{"compound": "a-SiO2 (4.1 OH/nm²)", "system": "reaction O-H* + Si(nBu)(OH)3 → O-Si(nBu)(OH)2* + H2O (Si(nBu)(OH)3 = butyltrihydroxysilane), supercell area 1.45 nm², p_gas = 10 Pa", "method": "transition-state theory on ωB97M-V//r²SCAN+rVV10", "remark": "r2SCAN+rVV10 missed its lab check on sticking probabilities; one patch of a glass that a learned potential made; the slab has a lower form; with estimated vibrations", "log10 of the net turnover frequency in s⁻¹ at 150 °C, neglecting competing reactions": -3.3, "log10 of the net turnover frequency in s⁻¹ at 250 °C, neglecting competing reactions": -3.4, "log10 of the net turnover frequency in s⁻¹ at 350 °C, neglecting competing reactions": -3.4, "log10 of the net turnover frequency in s⁻¹ at 450 °C, neglecting competing reactions": -3.5}